Simulation summary

r²SCAN gives CaCu2Ga5 (space group Immm) a Cu quadrupolar coupling constant C<sub>Q</sub> (absolute value) of 7.26 MHz and a highest Cu NQR frequency of 3.78 MHz.
r2SCAN+rVV10 gives HAsO<sub>2</sub> (metaarsenious acid) (space group Pna2<sub>1</sub>, #33) an As quadrupolar coupling constant C<sub>Q</sub> (absolute value) of 216 MHz and a highest As NQR frequency of 109 MHz.
r²SCAN gives BiKLi<sub>6</sub>O<sub>6</sub> (space group R-3m, #166) a Li quadrupolar coupling constant C<sub>Q</sub> (absolute value) of 0.185 MHz, a highest Li NQR frequency of 0.093 MHz, an EFG V<sub>zz</sub> (Bi) of 11.0 ×10²¹ V/m², a Bi quadrupolar asymmetry parameter η<sub>Q</sub> of 0.00, a Bi quadrupolar coupling constant C<sub>Q</sub> (absolute value) of 112 MHz and a highest Bi NQR frequency of 18.7 MHz.
r2SCAN+rVV10 gives AlAs<sub>2</sub>Fr<sub>2</sub>Na (space group Ibam, #72) an As quadrupolar coupling constant C<sub>Q</sub> (absolute value) of 50.2 MHz and a highest As NQR frequency of 25.4 MHz.
r2SCAN+rVV10 gives CsScSe<sub>5</sub>U (space group Cmcm, #63) a Sc quadrupolar coupling constant C<sub>Q</sub> (absolute value) of 10.0 MHz and a highest Sc NQR frequency of 2.11 MHz.
r²SCAN predicts that AlCa<sub>2</sub>Ir<sub>2</sub> (space group Immm, #71) has an Al quadrupolar coupling constant C<sub>Q</sub> (absolute value) of 17.9 MHz and a highest Al NQR frequency of 5.20 MHz.
r²SCAN gives CuPdSr (space group Imma, #74) a Pd quadrupolar coupling constant C<sub>Q</sub> (absolute value) of 199 MHz, a highest Pd NQR frequency of 58.8 MHz, an EFG V<sub>zz</sub> (Cu) of -5.32 ×10²¹ V/m², a Cu quadrupolar asymmetry parameter η<sub>Q</sub> of 0.54, a Cu quadrupolar coupling constant C<sub>Q</sub> (absolute value) of 28.3 MHz and a highest Cu NQR frequency of 14.8 MHz.
r²SCAN gives CrIrMoNi (space group Pmmm, #47) a Cr quadrupolar coupling constant C<sub>Q</sub> (absolute value) of 8.71 MHz, a highest Cr NQR frequency of 4.42 MHz, an EFG V<sub>zz</sub> (Ni) of 1.21 ×10²¹ V/m², a Ni quadrupolar asymmetry parameter η<sub>Q</sub> of 0.30, a Ni quadrupolar coupling constant C<sub>Q</sub> (absolute value) of 4.73 MHz and a highest Ni NQR frequency of 2.40 MHz.